Calculated properties

According to DFT-LDA, a sheet of SnVS₄ [#10] (thickness of 2 layers) (remark: doubtful: the cells may differ in a second way, such as a distortion that only some of them made, so their differences needn't come from the stated change) has a net magnetization of 0.11 μB per atom.
At the PBE+D3(BJ) level, a sheet of Sb₂Te₃ [#166] (thickness of 3 layers) shows an electron affinity χ of 4.27 eV.
At the r2SCAN meta-GGA level, MoTi₃N₂ (100) [#44] (slab thickness = 4.1 Å) shows an average nearest-neighbour interatomic distance of 2.038 Å, a geometric slab thickness excluding atomic radii of 2.718 Å and a minimum distance between any two atoms of 2.008 Å.
According to DFT (PBEsol), ordered Sc₀.₅Al₀.₅N (110) [#123] (slab thickness = 4.3 Å) (remark: doubtful: it includes the strain energy of another functional's geometry) has a specific surface energy of 1.26 J m⁻².
According to rVV10, the (11-20) surface of ferroelectric LiTaO3 [R3c] (5.1 Å film) has an IP of 6.46 eV.
At the DFT (PBE) level, monoclinic WNiO₄ (001) (slab thickness = 5.0 Å) shows a largest on-site spin moment of 1.555 μB.
According to DFT (PBE), Al₃Cu₂ (001) [#71] (slab thickness = 20.8 Å) has an electronic density of states near the Fermi level (within about 0.2 eV) of 0.310 states/eV per atom.
At the DFT (PBE) level, a boron-for-silicon substitution (6-fold site) in ordered Ge₁.₅Si₁.₅N₄ [#44] (1 of 6 replaced) shows a substitution energy of 2.95 eV.
According to r2SCAN meta-GGA, a (110) film of BiIn (thickness ≈ 10 Å) has an electron affinity χ of 3.99 eV.
According to DFT (PBE), PtIrO₄ (010) [#65] (slab thickness = 12.9 Å) has a vacuum work function of 6.32 eV.
According to PW91, zincblende Si₀.₅Ge₀.₅ (110) [#216] (7.9-Å-thick slab passivated with hydrogen) has an electron affinity χ of 3.39 eV.
According to DFT (PBE), Ti₂Ni (111) [#225] (slab thickness = 13.3 Å) has an electronic density of states near the Fermi level (within about 0.2 eV) of 1.649 states/eV per atom.